Calculated properties

BiO2 (0 1 0) (Pnna), half a layer of Bi termination above O by DFT (r2SCAN) => surface formation energy 0.69 J/m²